DFT results

According to CCSD(T)//ωB97X-D3(BJ), the gas-phase dissociative ionization e⁻ + MnBr(CO) → Mn(CO) + Br⁺ + 2 e⁻ (remark: not checked against measurements; spin-contaminated; a ligand is only loosely held, with no true bond) has a thermochemical threshold energy at 0 K of 14.92 eV.